Calculated properties

* monoclinic InGa3N4(010) [wurtzite (11-20)] on top of tetragonal BaMoO4(001): r2SCAN+rVV10 W_sep 1.27 J m⁻², d_min (film–substrate) 1.99 Å, interface dipole 0.754 eV
* sodium hafnate (Na2HfO3) (Pnma): HSE calculated band gap E_g 5.14 eV
* rhombohedral NiS(02-21) on top of cubic InP(110): r2SCAN+rVV10 d_min (film–substrate) 2.19 Å, interface dipole 0.546 eV
* tetragonal V3B2(100)/cubic SrTiO3(110) interface: r2SCAN+rVV10 with HSE06 band edges (remark: this method failed a lab check: a barrier's change between two metals on one substrate) Schottky barrier height for electrons 0.0440 eV, Schottky barrier height for holes 3.29 eV
* Pd3Au/a-ZrO2 interface: r²SCAN (remark: a learned potential made the glass) electrode work function (WF) after interface cleavage 5.09 eV, work of separation W_sep without relaxation 1.01 J m⁻²
* cubic PtSn2(111) on top of α2-Ti3Al(0001): r2SCAN+rVV10 W_sep 2.52 J m⁻², d_min (film–substrate) 2.59 Å, CPD -0.0718 eV
* Ti8N5 (P-4m2): r²SCAN net magnetization 0.00 μ_B/atom
* Hf3Ti/a-Al2O3 interface: r²SCAN (remark: a learned potential made the glass; this method failed a lab check: effective work function on HfO₂) eWF 3.68 eV
* tetragonal Sr4P2O(101) on top of SnSe(100) [Pnma]: r2SCAN+rVV10 W_sep 0.896 J m⁻², d_min (film–substrate) 2.61 Å, interface dipole -2.03 eV
* bcc W(100) on top of palmierite-type Ba3V2O8(01-12): r2SCAN+rVV10 d_min (film–substrate) 1.94 Å, interface dipole 2.09 eV
* L12 ScRh3(111) on top of TiO2(101) [P4_2/mnm]: r2SCAN+rVV10 (remark: this method failed a lab check: work of separation) W_sep 2.13 J m⁻²
* WC-type MoP(10-11) on top of wurtz-stannite AgCd2GaS4(010): r2SCAN+rVV10 (remark: this method failed a lab check: work of separation) W_sep 1.48 J m⁻²
* cubic PbSe(100) on top of tetragonal CaHI(001): r2SCAN+rVV10 with HSE06 band edges band offset VBM(PbSe) − VBM(CaHI) 2.02 eV, band offset CBM(PbSe) − CBM(CaHI) -1.58 eV
* BeGeAs2 (I-42d): HSE calculated min. direct gap 1.69 eV, calculated E_g (with SOC) 1.17 eV
* Sb3Mo on amorphous SiO2: r2SCAN with HSE06 band edges (remark: a learned potential made the glass; doubtful) Schottky barrier height for holes 4.75 eV
* α-GaGeTe(0001) on top of cubic ZnSe(111)B, lattice match 2: r2SCAN+rVV10 with HSE06 band edges band offset VBM(GaGeTe) − VBM(ZnSe) 0.484 eV, band offset CBM(GaGeTe) − CBM(ZnSe) -1.05 eV